Calculated properties

The Y_Al-V_Al associate in wurtzite AlN (charge 0, spin 3/2, about Cs symmetry, nucleus: Al with 4 N at 1.87 to 1.89 Å, 1.87 Å from the atom with the most spin, mean of 2 alike) was studied in r²SCAN on HSE06 geometries, where its ²⁷Al nuclear quadrupole coupling constant (NQCC) equals -3.18 MHz and its N↑ − N↓ in the atom's Voronoi cell equals -0.002 electrons.